r²SCAN gives carbon-site aluminum in 4H-CSi in No. 186 (4H, Al_C(h) in an off-center, vacancy–interstitial-complex-like geometry, charge +4, 1 unpaired electron) (remark: rough, as its electronic state depends on the k-points) a distance r(Al–Si) to the 4th nearest Si (counting atoms neighbouring Al or its site before relaxation) of 2.50 Å, a k_stretch(Al–Si) for the 4th closest Si to Al among those adjacent to it or to its initial site of 6.3 eV/Å², a distance r(Al–Si) to the 5th nearest Si (counting atoms neighbouring Al or its site before relaxation) of 3.74 Å and a k_stretch(Al–Si) for the 5th closest Si to Al among those adjacent to it or to its initial site of 0.3 eV/Å².